Relaxed structures from a DFT study of Hf on Al's site in GaAl7N8 (Cm)

They can include metastable forms and reference structures, such as a clean host or a free molecule. Learned potentials proposed many of the starting structures, and made any amorphous part.

A periodic cell (Al27Ga4HfN32, charge -1, atomic moments summing to 1 μB), relaxed in r2SCAN with forces of up to 0.14 eV/Å left:
64
Lattice="-5.0094 -6.2314 -5.3961 5.0094 -6.2314 5.3961 -5.0098 -6.2314 5.3975" pbc="T T T"
Al -5.017 -7.785 -2.707
N -4.363 -9.349 -1.872
Al -2.547 -6.273 -1.851
Al -2.477 -9.362 -1.813
N -4.474 -6.238 -1.764
N -6.888 -9.245 -0.15
N -1.993 -12.45 -0.008
Ga -4.978 -9.321 -0.037
N -1.938 -9.348 -0.006
Al -0.031 -9.325 -0.005
N -1.987 -6.251 -0.017
Ga -0.034 -6.231 -0.014
N -1.923 -3.096 -0.014
Al -0.017 -3.116 -0.01
N -4.431 -10.936 0.93
Al -2.503 -10.896 0.921
N 0.441 -10.865 0.929
N -4.389 -7.759 0.934
Al -2.507 -7.794 0.894
N 0.582 -7.809 0.909
Al -2.511 -4.669 0.855
N 0.599 -4.642 0.901
N 0.578 -1.602 0.91
Hf -7.483 -10.913 1.07
N -6.861 -14.068 2.729
Al -4.987 -14.026 2.708
N -1.896 -14.008 2.663
N -1.951 -10.899 2.74
Al -0.059 -10.904 2.737
Al -4.986 -7.777 2.715
N -1.894 -7.807 2.669
Al -0.001 -7.798 2.689
N -1.894 -4.67 2.651
Al 0.003 -4.672 2.676
Al -4.901 -10.907 2.771
N -6.743 -10.917 2.955
Al -2.5 -15.569 3.53
Al 2.498 -9.309 3.545
Al -2.465 -6.238 3.545
N -4.402 -15.587 3.601
N -4.343 -12.493 3.577
Al -2.468 -12.492 3.637
N -4.377 -9.318 3.614
Al -2.495 -9.317 3.632
N 0.58 -9.347 3.59
N -4.362 -6.219 3.567
N 0.62 -6.228 3.558
Al 2.511 -6.211 3.58
N -1.801 -6.33 5.261
N -1.921 -12.476 5.444
Al -0.025 -12.47 5.432
N -1.981 -9.327 5.439
Ga -0.037 -9.338 5.425
Al 0.053 -6.258 5.359
Ga 4.975 -6.248 5.393
Al -2.526 -14.098 6.346
Al -2.514 -10.908 6.306
N 0.606 -10.935 6.324
N 0.629 -7.759 6.326
Al 2.509 -7.789 6.285
Al -2.528 -7.704 6.345
N -1.85 -13.96 8.129
N -1.885 -10.906 8.096
Al 0.01 -10.906 8.102

A periodic cell (Al27Ga4HfN32, charge -1), relaxed in r2SCAN with forces of up to 0.49 eV/Å left:
64
Lattice="-5.0094 -6.2314 -5.3961 5.0094 -6.2314 5.3961 -5.0098 -6.2314 5.3975" pbc="T T T"
Ga -5.013 -6.242 -5.365
Al -5.029 -7.793 -2.689
Al -2.593 -6.267 -1.993
N -4.386 -9.361 -1.845
Al -2.485 -9.385 -1.789
N -4.521 -6.251 -1.742
N -6.974 -9.219 -0.069
N -2.006 -6.24 -0.069
N -1.979 -12.454 -0.004
N -1.937 -9.355 0.006
Ga -5.028 -9.317 -0.016
Al -0.03 -9.309 -0.025
Ga -0.056 -6.228 -0.034
N -1.913 -3.105 0.028
Al -0.012 -3.134 -0.001
N -4.442 -10.941 0.923
Al -2.508 -10.893 0.922
N 0.475 -10.817 0.909
N -4.407 -7.757 0.94
Al -2.518 -7.787 0.862
N 0.594 -7.803 0.902
Al -2.517 -4.684 0.862
N 0.596 -4.654 0.907
N 0.528 -1.636 0.922
Hf -7.431 -11.098 1.021
N -1.887 -7.808 2.643
Al -4.976 -14.037 2.709
N -1.905 -14.011 2.697
N -1.931 -10.885 2.728
Al -0.022 -10.927 2.717
Al -5 -7.793 2.716
Al 0.006 -7.802 2.677
N -1.9 -4.668 2.666
Al -0.001 -4.681 2.683
N -6.824 -14.133 2.771
Al -4.899 -10.891 2.766
N -6.742 -10.819 2.909
Al -2.469 -6.256 3.517
N 0.639 -6.241 3.545
N -4.396 -15.595 3.597
Al -2.514 -15.565 3.565
N -4.342 -12.481 3.566
Al -2.458 -12.466 3.629
N 0.621 -9.354 3.565
N -4.371 -9.315 3.622
Al -2.487 -9.307 3.634
N -4.372 -6.232 3.572
Al 2.521 -6.232 3.576
Al 2.522 -9.306 3.651
N -1.735 -6.36 5.21
Al 0.108 -6.279 5.344
Al -0.022 -12.455 5.436
N -1.918 -12.418 5.44
N -1.982 -9.287 5.446
Ga -0.04 -9.331 5.42
Al -2.527 -13.973 6.294
Al -2.518 -10.866 6.312
N 0.603 -10.927 6.33
N 0.655 -7.768 6.326
Al 2.532 -7.788 6.314
Al -2.575 -7.637 6.429
N -1.892 -14.014 8.097
N -1.889 -10.926 8.1
Al 0.007 -10.904 8.107

A periodic cell (Al27Ga4HfN32, charge -1, net moment 2 μB), relaxed in HSE06 with forces of up to 0.14 eV/Å left:
64
Lattice="-5.0094 -6.2314 -5.3961 5.0094 -6.2314 5.3961 -5.0098 -6.2314 5.3975" pbc="T T T"
Al -5.016 -7.781 -2.709
N -4.363 -9.348 -1.875
Al -2.475 -9.36 -1.815
Al -2.545 -6.274 -1.841
N -4.472 -6.237 -1.763
N -6.883 -9.246 -0.154
Ga -4.973 -9.32 -0.039
N -1.942 -9.349 -0.008
Al -0.037 -9.321 -0.004
N -1.984 -6.249 -0.01
Ga -0.033 -6.229 -0.012
N -1.925 -3.098 -0.01
Al -0.021 -3.118 -0.01
N -4.431 -10.936 0.927
Al -2.503 -10.897 0.919
N 0.433 -10.865 0.928
N -4.388 -7.757 0.933
Al -2.505 -7.795 0.894
N 0.582 -7.805 0.907
Al -2.51 -4.668 0.86
N 0.601 -4.642 0.901
N 0.579 -1.603 0.906
Hf -7.49 -10.914 1.077
N -6.864 -14.064 2.728
Al -4.988 -14.026 2.71
N -1.897 -14.003 2.662
N -1.951 -10.899 2.736
Al -0.061 -10.905 2.74
Al -4.987 -7.779 2.714
N -1.895 -7.811 2.669
Al -0.001 -7.799 2.689
N -1.894 -4.671 2.655
Al 0.003 -4.673 2.676
Al -4.902 -10.906 2.769
N -6.749 -10.918 2.955
Al -2.497 -15.566 3.526
Al -2.462 -6.241 3.543
N -4.4 -15.587 3.605
N -4.344 -12.491 3.579
Al -2.467 -12.488 3.636
N -4.377 -9.317 3.615
Al -2.495 -9.32 3.632
N 0.579 -9.348 3.594
Al 2.499 -9.31 3.552
N -4.363 -6.221 3.57
N 0.622 -6.229 3.556
Al 2.513 -6.212 3.577
N -1.799 -6.33 5.26
N -1.923 -12.475 5.442
Al -0.028 -12.469 5.431
N -1.979 -9.329 5.438
Ga -0.037 -9.338 5.428
Al 0.056 -6.26 5.357
Ga 4.971 -6.251 5.393
N 3.016 -6.22 5.386
Al -2.523 -14.097 6.342
Al -2.511 -10.908 6.305
N 0.606 -10.935 6.326
N 0.628 -7.76 6.328
Al 2.509 -7.79 6.284
Al -2.525 -7.705 6.341
N -1.853 -13.965 8.127
N -1.886 -10.905 8.095
Al 0.011 -10.905 8.104

A periodic cell (Al27Ga4HfN32, charge -1), relaxed in HSE06 with forces of up to 0.24 eV/Å left:
64
Lattice="-5.0094 -6.2314 -5.3961 5.0094 -6.2314 5.3961 -5.0098 -6.2314 5.3975" pbc="T T T"
Ga -5.022 -6.248 -5.369
Al -5.029 -7.788 -2.69
Al -2.592 -6.272 -1.996
N -4.388 -9.359 -1.845
Al -2.485 -9.389 -1.787
N -4.523 -6.248 -1.736
N -6.961 -9.214 -0.074
N -2.002 -6.24 -0.066
N -1.942 -9.356 0.008
Ga -5.022 -9.316 -0.016
Al -0.036 -9.317 -0.024
Ga -0.057 -6.231 -0.03
N -1.916 -3.106 0.028
Al -0.014 -3.134 0
N -4.437 -10.938 0.921
Al -2.501 -10.896 0.923
N 0.487 -10.826 0.91
N -4.405 -7.756 0.94
Al -2.516 -7.784 0.863
N 0.597 -7.81 0.9
Al -2.516 -4.685 0.863
N 0.596 -4.656 0.907
N 0.529 -1.634 0.919
Hf -7.426 -11.083 1.011
N -1.888 -7.809 2.643
Al -4.975 -14.041 2.711
N -1.907 -14.007 2.692
N -1.934 -10.886 2.731
Al -0.028 -10.928 2.719
Al -5.002 -7.794 2.715
Al 0.006 -7.801 2.677
N -1.9 -4.668 2.666
Al 0 -4.68 2.683
N -6.82 -14.142 2.779
Al -4.902 -10.888 2.764
N -6.749 -10.818 2.9
Al -2.467 -6.256 3.516
N 0.639 -6.241 3.544
N -4.39 -15.598 3.603
Al -2.506 -15.563 3.563
N -4.348 -12.481 3.569
Al -2.462 -12.465 3.63
N 0.618 -9.354 3.565
N -4.371 -9.314 3.623
Al -2.487 -9.307 3.635
N -4.374 -6.234 3.575
Al 2.52 -6.233 3.574
Al 2.523 -9.307 3.651
N -1.742 -6.35 5.211
Al 0.105 -6.276 5.344
Al -0.026 -12.454 5.44
N -1.923 -12.414 5.438
N -1.981 -9.287 5.445
Ga -0.043 -9.33 5.419
N 3.03 -6.225 5.39
Al -2.52 -13.971 6.291
Al -2.516 -10.862 6.312
N 0.602 -10.924 6.329
N 0.652 -7.769 6.324
Al 2.53 -7.79 6.311
Al -2.569 -7.633 6.437
N -1.895 -14.016 8.096
N -1.889 -10.927 8.101
Al 0.009 -10.905 8.108

A periodic cell (Al27Ga4HfN32, charge -1, net moment 2 μB), relaxed in DD-RSH-CAM with forces of up to 0.14 eV/Å left:
64
Lattice="-5.0094 -6.2314 -5.3961 5.0094 -6.2314 5.3961 -5.0098 -6.2314 5.3975" pbc="T T T"
Al -5.015 -7.78 -2.71
N -4.362 -9.346 -1.877
Al -2.475 -9.359 -1.817
Al -2.541 -6.274 -1.836
N -4.47 -6.236 -1.763
N -6.884 -9.241 -0.154
Ga -4.971 -9.317 -0.041
N -1.947 -9.348 -0.008
Al -0.042 -9.319 -0.005
N -1.983 -6.249 -0.005
Ga -0.03 -6.229 -0.012
N -1.925 -3.098 -0.006
Al -0.02 -3.118 -0.009
N -4.435 -10.937 0.927
Al -2.507 -10.898 0.917
N 0.427 -10.861 0.926
N -4.388 -7.754 0.935
Al -2.506 -7.794 0.895
N 0.583 -7.808 0.907
Al -2.509 -4.669 0.864
N 0.602 -4.641 0.903
N 0.58 -1.605 0.907
Hf -7.492 -10.914 1.075
N -6.863 -14.063 2.727
Al -4.988 -14.025 2.71
N -1.896 -14.002 2.662
N -1.951 -10.899 2.733
Al -0.063 -10.905 2.739
Al -4.988 -7.778 2.714
N -1.894 -7.813 2.669
Al 0 -7.8 2.687
N -1.893 -4.671 2.659
Al 0.004 -4.672 2.676
Al -4.904 -10.906 2.77
N -6.75 -10.919 2.956
Al -2.496 -15.562 3.526
Al -2.461 -6.245 3.543
N -4.399 -15.586 3.604
N -4.344 -12.491 3.577
Al -2.467 -12.487 3.634
N -4.377 -9.318 3.616
Al -2.497 -9.322 3.63
N 0.581 -9.348 3.59
Al 2.502 -9.31 3.556
N -4.361 -6.221 3.569
N 0.623 -6.23 3.556
Al 2.513 -6.212 3.577
N -1.799 -6.335 5.259
N -1.922 -12.471 5.439
Al -0.027 -12.468 5.431
N -1.978 -9.333 5.434
Ga -0.033 -9.339 5.427
Al 0.055 -6.262 5.357
Ga 4.969 -6.252 5.393
N 3.012 -6.221 5.386
Al -2.523 -14.092 6.341
Al -2.511 -10.908 6.306
N 0.607 -10.937 6.328
N 0.629 -7.759 6.329
Al 2.508 -7.789 6.285
Al -2.525 -7.713 6.34
N -1.853 -13.964 8.128
N -1.885 -10.905 8.096
Al 0.012 -10.905 8.104

A periodic cell (Al27Ga4HfN32, charge -1), relaxed in DD-RSH-CAM with forces of up to 0.28 eV/Å left:
64
Lattice="-5.0094 -6.2314 -5.3961 5.0094 -6.2314 5.3961 -5.0098 -6.2314 5.3975" pbc="T T T"
Al -5.029 -7.787 -2.692
Al -2.59 -6.274 -1.988
N -4.385 -9.357 -1.849
Al -2.482 -9.388 -1.789
N -4.523 -6.247 -1.736
N -6.958 -9.211 -0.076
N -2.001 -6.24 -0.059
Ga -0.016 -12.481 0.026
N -1.944 -9.355 0.008
Ga -5.016 -9.313 -0.018
Al -0.038 -9.317 -0.022
Ga -0.053 -6.231 -0.029
N -1.917 -3.105 0.029
Al -0.014 -3.134 0.002
N -4.438 -10.939 0.922
Al -2.503 -10.897 0.922
N 0.481 -10.825 0.911
N -4.404 -7.753 0.941
Al -2.516 -7.784 0.866
N 0.599 -7.813 0.901
Al -2.516 -4.685 0.865
N 0.597 -4.654 0.908
N 0.53 -1.636 0.92
Hf -7.431 -11.084 1.013
N -1.887 -7.81 2.645
Al -4.975 -14.041 2.711
N -1.907 -14.005 2.69
N -1.935 -10.887 2.73
Al -0.032 -10.927 2.72
Al -5.001 -7.793 2.715
Al 0.007 -7.801 2.677
N -1.899 -4.667 2.668
Al 0.001 -4.678 2.683
N -6.821 -14.141 2.778
Al -4.905 -10.888 2.764
N -6.751 -10.818 2.9
Al -2.464 -6.257 3.515
N 0.639 -6.241 3.544
N -4.389 -15.597 3.603
Al -2.505 -15.559 3.562
N -4.348 -12.48 3.567
Al -2.464 -12.465 3.627
N 0.62 -9.354 3.562
N -4.373 -9.315 3.623
Al -2.49 -9.308 3.635
N -4.372 -6.234 3.573
Al 2.519 -6.233 3.574
Al 2.526 -9.307 3.652
N -1.743 -6.35 5.211
Al 0.103 -6.276 5.343
Al -0.026 -12.454 5.439
N -1.924 -12.414 5.436
N -1.981 -9.294 5.442
Ga -0.04 -9.331 5.419
N 3.026 -6.226 5.389
Al -2.518 -13.971 6.289
Al -2.516 -10.864 6.312
N 0.603 -10.926 6.33
N 0.651 -7.766 6.325
Al 2.527 -7.789 6.311
Al -2.568 -7.639 6.434
N -1.895 -14.015 8.096
N -1.888 -10.928 8.102
Al 0.01 -10.906 8.108
